When the recoil ejection of F from the surface of α-quartz SiO2(0001) with 9.7 F per nm² (kick along the outward normal to the F atom, which has 1 F-Si bond to the surface and is outermost, 1.44 nm² cell at 0 K, one trajectory after a recoil of 8.681 eV) is calculated with r²SCAN molecular dynamics, the outward normal displacement of F at t = 5.97 fs is 0.53 Å, the outward normal displacement of F at t = 13.07 fs is 1.06 Å, the outward normal displacement of F at t = 22.09 fs is 1.58 Å, the outward normal displacement of F at t = 33.62 fs is 2.08 Å, the outward normal displacement of F at t = 47.55 fs is 2.56 Å and the outward normal displacement of F at t = 63.38 fs is 3.04 Å. We ran LAK on r²SCAN geometries on an O atom (bonded to 1 In and 3 Zn; 2.85 Å from the defect) at interstitial H (charge -1; as H on metal; nearest metals Zn at 1.6 Å, Zn at 1.9 Å, Zn at 2.4 Å, Zn at 2.4 Å and Zn at 2.9 Å) in In-Zn-O in the amorphous phase (In:Zn at. ratio 1:5) (remark: such values missed their lab check; a learned potential made the glass; usually not the lowest form at this charge) and found that its oxygen-17 quadrupolar coupling C_Q is -2.63 MHz. We ran ωB97M-V/C-PCM//B3LYP-D4 on the aqueous cleavage of the Ge-O bond of GeCl3-OGeH3 (a cluster model of GeO2) by HF2⁻ (3 further explicit waters, etchant at 1 mol/L, associative path) (remark: this method missed its lab check) and found that its ΔGRC relative to isolated reactants (T = 25 °C) is 42.9 kJ/mol, its ΔG for forming the first intermediate, an adduct, from the separate reactants at 25 °C is -8.1 kJ/mol, its G(TS2) − G(separated reactants) for the Ge–O bond-forming and H-transfer step at 25 °C is 8.9 kJ/mol, its relative free energy at 25 °C of the adduct formed as the second intermediate, with the sum of the isolated reactants set to zero is -20.1 kJ/mol, its Gibbs free energy of TS3 (2 H transfers) relative to the separated reactants at 25 °C is -5.5 kJ/mol and its Gibbs free energy of the third intermediate (adduct) relative to the separated reactants at 25 °C is -17.3 kJ/mol. We ran r²SCAN on r²SCAN+rVV10 geometries on a self-supporting (101)-cut sheet of tetragonal anatase (I41/amd) TiO2 made up of 4 layers of cations (2×1 cell, with 2 × (O replaced by NH) on each face per 39 Å² cell) (remark: not checked against measurements) and found that its surface energy (mean of both faces, relative to the crystal and free NH3 and H2O at 0 K) is 1.45 J m⁻² and its E_sub per O replaced by NH (referenced to the clean slab, NH3 consumed, H2O formed, negative if favored) is 0.947 eV. When the gas-phase dissociation P(vinyl)2 → P(vinyl) + C2H3 is calculated with r²SCAN-D4//ωB97X-D3(BJ) (remark: not checked against measurements), the bond dissociation energy (BDE) at 0 K is 3.22 eV. When gaseous CFI2⁻ (singlet, anion of: fluorodiiodomethyl radical) is calculated with ωB97X-D3(BJ), the C–F interatomic distance is 1.353 Å, the center-to-ligand C-I separation is 2.336 Å, the θ_F-C-I is 102 ° and the ∠I–C–I is 102 °. We ran HSE06 on r²SCAN geometries on a Zn atom (neighbours O at 1.92, 1.92 and 2.05 Å; H at 1.63 Å; nearest metal Zn at 2.60 Å; 1.63 Å from the defect) at an O vacancy holding one H (charge -1; as H on metal; the missing O was bonded to 4 Zn; nearest metals Zn at 1.6 Å, Zn at 1.8 Å, Zn at 1.9 Å, Zn at 2.1 Å and Zn at 2.9 Å) in Ga-Zn-O in the amorphous phase (Ga:Zn at. ratio 1:2) (remark: such values missed their lab check; a learned potential made the glass; it may ionize in a larger cell; metals trap two of the electrons, and in HSE06 such forms are almost never as stable as charge +1) and found that its ⁶⁷Zn NQCC (C_Q) is 32.6 MHz and its quadrupole asymmetry parameter η is 0.40. When the CH3(ads) layer on MoSi2(110) (tetragonal phase, Mo/Si-term.) (1.25 nm² cell) is calculated with RPBE//rev-vdW-DF2 (remark: not checked against measurements; the surface itself rearranges; a forced packing, past saturation), the E_ads per adsorbate at 11.2 nm⁻² (average, negative = bound) is -0.84 eV and the E_ads per adsorbate at 12.0 nm⁻² (average, negative = bound) is -0.62 eV. We ran HSE06 on r²SCAN geometries on an O atom (bonded to 2 In and 1 Ga; 3.49 Å from the defect) at interstitial H (charge -1; as H on metal; nearest metals Zn at 1.5 Å, In at 2.0 Å, In at 3.3 Å, Zn at 3.6 Å and In at 3.7 Å) in amorphous In-Ga-Zn-O (In:Ga:Zn = 1:1:2) (remark: such values missed their lab check; a learned potential made the glass; usually not the lowest form at this charge; includes a lasting rearrangement of the glass) and found that its oxygen-17 quadrupolar coupling C_Q is 5.57 MHz. We ran ωB97X-D3(BJ) on the product complex in the Al(SiCl3)(CH3)2 + SiHCl3 silylation channel of the gas-phase AlH(CH3)2 + Si2Cl6 reaction (singlet) and found that its separation of the silicon and hydrogen atoms between which the reaction forms a bond is 1.46 Å and its Mayer bond index of the Si-H bond that the reaction creates is 0.93. When F on O's site in a stack of amorphous Al2O3 between Ru(0001) electrodes (8.2 Å from the electrode's outer plane at interface 1, in the amorphous Al2O3, at a site bonded to 3 Al, 10.5×10¹³ per cm²) is calculated with r2SCAN (remark: one site in one model; includes another atom's leaving its site; the charge is unsure), the equilibrium defect charge state at the electrode's Fermi level is 1 e. We ran PBE0-D3(BJ) on r²SCAN+rVV10 geometries on one Ne atom in amorphous Si:H at 10 at.% H concentration (cell composition H12Si108) (at one cell's lowest site, centred 2.24 Å from the nearest atom of the undisturbed glass, closest contact Ne to H 2.36 Å) (remark: not checked against measurements; a learned potential made the glass) and found that its gas insertion energy E_ins (w.r.t. the free gas, negative for binding) is 0.03 eV.